At the HSE06 hybrid DFT level, monoclinic Na<sub>2</sub>YBiSe<sub>4</sub> (space group P2/m) shows a ΔH<sub>f</sub> of -1.4 eV per atom.